Calculated properties

wurtzite GaN in P63mc, Be on Ga's site next to P on N's site, charge 0, spin 1/2, about Cs symmetry, nucleus: P with 3 Ga at 2.24 to 2.25 Å and 1 Be at 2.25 Å, part of the defect and with the most spin by r2SCAN on HSE06 geometries -> Voronoi spin population of the atom 0.433 electrons
amorphous Ga-Zn-O with Ga:Zn = 2:1, Zn atom (neighbours O at 1.92, 1.96, 1.98 and 2.11 Å; nearest metal Ga at 2.69 Å; 3.39 Å from the defect) at interstitial H (charge +1; as a hydroxyl; nearest metals Ga at 2.5 Å, Zn at 2.6 Å, Ga at 3.2 Å, Zn at 3.3 Å and Ga at 3.3 Å) by DFT (r2SCAN) (remark: such values missed their lab check; a learned potential made the glass; includes a lasting rearrangement of the glass) -> zinc-67 quadrupolar coupling C_Q 18.7 MHz, quadrupolar asymmetry 0.70
ordered Hf0.5Zr0.5O2 in #7, Ti–La complex (Ti_Hf–La_Hf), an ordered alloy, in its lowest form at each charge by DFT (r2SCAN) (remark: the pair may not be bound; not checked against measurements) -> defect relaxation volume in charge state -2 at E_F = E_VBM 14.7 Å³, V_rel (q = -2, E_F = CBM) 10.5 Å³
solid Fe2(C4H8Se2)(CO)6 (C4H8Se2 has SMILES CC(C[Se-])C[Se-]), molecular crystal, space group Pnma, 4 formula units per primitive cell by r2SCAN-D4//rev-vdW-DF2 (remark: the same calculation in rev-vdW-DF2 missed its lab check on differences between like compounds; melting and decomposition are ignored; this method overstates metal-organics' vapor pressures, on average over tenfold) -> log10 VP (Pa, 25 °C) -0.3, log10 VP (Pa, 50 °C) 1.1, log10 VP (Pa, 100 °C) 3.1, log10 VP (Pa, 150 °C) 4.7, sublimation temperature at 1 Torr vapor pressure 347 K
decomposition of AlH(CH3)2* to AlH(CH3)* + CH3* on the (110) face of IrAl terminated by both aluminum and iridium and carrying 3.9 Al adatoms per square nanometer, 1.02 nm² cell by optB88-vdW//rev-vdW-DF2 (remark: the same calculation in rev-vdW-DF2 missed its lab check on clean surfaces' barriers; the clean surface was searched harder than the layer; the saddle is mainly another motion than the bond's breaking) -> change in apparent activation energy relative to the clean surface, both measured from the gas phase 1.26 eV
the gas-phase dissociative electron attachment e⁻ + ScH(iPr)2 → Sc(iPr)2⁻ (rearranged) + H by CCSD(T)//ωB97X-D3(BJ) (remark: not checked against measurements; spin-contaminated) -> thermodynamic threshold energy at 0 K 2.39 eV
Ge monomer on the bare WC(0001) surface with W termination by transition-state theory on r2SCAN+rVV10 (remark: this method missed its lab check on barriers) -> per-path rate constant for hopping in the lowest-barrier direction at 25 °C 1.6e+07 s⁻¹, per-path rate constant for hopping in the lowest-barrier direction at 100 °C 1.7e+08 s⁻¹, per-path rate constant for hopping in the lowest-barrier direction at 250 °C 2.7e+09 s⁻¹, per-path rate constant for hopping in the lowest-barrier direction at 400 °C 1.2e+10 s⁻¹
HfO2 in Pca21, Al on Hf's site next to a vacancy of O, charge +2, spin 1/2, on the O site with 4 Hf at a mean 2.18 Å, about C1 symmetry, nucleus: Hf with 6 O at 2.00 to 2.20 Å, 3.24 Å from the atom with the most spin by DD-PBE0 on HSE06 geometries (remark: the electron may be partly the host's own) -> Voronoi spin population of the atom -0.004 electrons